Calculated properties

low-density SiO2 glass, one N2 molecule, at one cell's bottleneck, in a ring of 8 Si and 8 O atoms, centred 2.37 Å from the nearest atom of the undisturbed glass, closest contact N to O 2.64 Å, at the transition state by r²SCAN+rVV10 (remark: the glass is a bond-switching model) => maximum guest harmonic frequency in the frozen-host approximation 2490 cm⁻¹, 2nd highest harmonic vibrational wavenumber of the guest in the rigid glass 260 cm⁻¹, harmonic wavenumber ν̃ of the 3rd highest guest mode in a rigid glass matrix 230 cm⁻¹, 4th highest harmonic frequency from the guest-only partial Hessian 150 cm⁻¹, 5th highest harmonic frequency from the guest-only partial Hessian 120 cm⁻¹